First-principles data

## Si0.5Ge0.5(100)-(2×1), with one H on each dimer atom, then modified (added O: 3.3 per nm²), recoil ejection of SiH from the surface, kick along the outward normal to the group SiH as a whole, which has 1 Si-Ge and 2 Si-O bonds to the surface and whose Si lies 1.36 Å below the highest atom, 1.22 nm² cell at 0 K
r²SCAN results
initial length of the Si–Ge bond to the surface: 2.44 Å
mean length of its Si-O bonds to the surface before the kick: 1.63 Å
d(Si-H) within the group, prior to the kick: 1.48 Å
initial net Bader charge of the group: 1.76 e
pre-recoil average Bader net charge of the oxygen atoms bonded to it: -1.63 e